Simulation summary

Formula & Space group & System & Method & Result \\
\hline
CdV2Se4 & #12 & using the MgV2Se4 cell parameters & r²SCAN & mean nearest-neighbor separation 2.516 angstrom; mean bond length between the Cd site and its 6 nearest neighbours 2.746 angstrom \\
NiHgC6N6 & Fm-3m & on the lattice of NiZnC6N6 & HSE06 & calculated minimum direct energy gap 4.431 eV \\
InAl3N2P2 & #35 & using the InAl3N2As2 cell parameters & LDA & density of states within about 0.2 eV of the Fermi energy 0.212 states/eV per atom \\
HfZrW2Si4 & #47 & - & OFR2 & calculated E_gap 0.0 eV \\